Q: What does r2SCAN+rVV10 with HSE06 band edges give for P21/c La2SiO5(010) on Pnma GeS(100)?
A: The band offset VBM(La2SiO5) − VBM(GeS) is -2.42 eV and the band offset CBM(La2SiO5) − CBM(GeS) is 2.13 eV.

Task: estimate the r2SCAN with hybrid band edges result for amorphous Al0.6Sc0.4O0.91N0.39 in contact with single-layer WSe2 (remark: a learned potential made the glass; this method failed its lab check).
Answer: conduction-band offset ΔEc (Al0.6Sc0.4O0.91N0.39 minus WSe2) 1.585 eV and valence-band offset ΔEv (barrier for holes from WSe2 into Al0.6Sc0.4O0.91N0.39) 1.494 eV